Computed values

α-cristobalite SiO2(101) with 4.9 single silanols per nm², band of the bend of OH bonded to Ge (the higher in wavenumber of 2 such; one mode per cell) at the reacting site after the step Ge-O-H* + HfCl4 → Ge-O-HfCl3* + HCl (earlier: GeCl4 binds at O-H and loses Cl as HCl, then H2O replaces the grafted group's Cl with OH, releasing HCl (three times)), 1.6 nm² cell; r2SCAN+rVV10 (remark: such values missed their lab check in r2SCAN+rVV10; the product may have lower forms); harmonic wavenumber 1261 cm-1